Task: estimate the r2SCAN meta-GGA result for the (011) surface of Ba7Sr6Hg(O2)14 (P-1) (remark: may be polar).
Answer: surface energy per unit area 0.6 J m-2

Q: What does r2SCAN+rVV10 give for hexagonal Au1 Hg2 (10-13) (P63/mmc, #194) (remark: perhaps lowered by a distortion)?
A: The surface energy per unit area is 0.5 J m-2.

Q: What does r2SCAN meta-GGA give for the (10-1) surface of Ca4Cu3Ga (Pm)?
A: The surface energy per unit area is 0.7 J m-2.

Q: What does r2SCAN meta-GGA give for wurtz-stannite Li2CdSiS4 (010)?
A: The surface energy per unit area is 0.3 J m-2.